Simulation summary

amorphous SiO₂ film surface with an areal OH density of 4.1/nm², reaction O-H* + Ta(NMe2)5 → O-Ta(NMe2)4* + HNMe2 (Ta(NMe2)5 = pentakis(dimethylamido)tantalum) at a full inhibitor layer of acetic acid (bound by AcOH + OH* → C2H3O2* + H2O; 3.4 per nm²), in-plane cell area 1.45 nm², pressure of the gas 10 Pa by transition-state theory on rev-vdW-DF2//r2SCAN+rVV10 (remark: not checked against measurements; one patch of a glass that a learned potential made; the slab has a lower form; with estimated vibrations) => Arrhenius Ea of the reaction from the adsorbed state at 250 °C 1.54 eV, base-10 logarithm of the unimolecular rate constant from the adsorbed state in s⁻¹ at 250 °C -1.8, lg of the reactive collision probability at the surface at 250 °C -19.7